formula	symmetry	theory	remark	formation energy from the elements [eV atom⁻¹]
trigonal Pt3S4Se6Ta2	P3m1	r2SCAN+D3(BJ)	doubtful: it includes the strain energy of another functional's geometry	-0.69
monoclinic Nb2Si4Ti3	P21/c	GGA-PBEsol	-	-0.86
tetragonal Cs4CuKO2S	P4/mmm	HSE	-	-1.03
triclinic Cu2F8PSr	P-1	r²SCAN	-	-2.25
tetragonal C2CuNa	P4/mmm	SevenNet-0 (machine-learned potential)	-	0.27
tetragonal Ag4Ca2In3Mg	P-4m2	DFT-LDA	-	-0.27
trigonal BGaIn4N6	P3	SevenNet-l3i5+D3(BJ) (machine-learned potential)	-	-0.14
In4GaP3As2	Imm2	DFT-LDA	-	-0.24
AuInGeS4	I-4	PET-OMAD-S+D3(BJ) (machine-learned potential)	-	-0.39
hexagonal TiU2	P6/mmm	OFR2	-	-0.09
triclinic Mg4O8SnTi	P-1	r2SCAN-L	doubtful: it includes the strain energy of another functional's geometry	-2.67
tetragonal ordered HgS0.25Se0.5Te0.25	P4mm	r²SCAN	-	-0.11
rhombohedral ordered Ca3Mo0.5W1.5O9	R3	GGA-PBEsol	-	-2.74
TaAgCu	P4/nmm	r²SCAN	-	0.08
hexagonal GaRhZr	P-6m2	SevenNet-l3i5 (machine-learned potential)	-	-0.73
NaLiAuF6	P-31c	SevenNet-l3i5 (machine-learned potential)	-	-1.93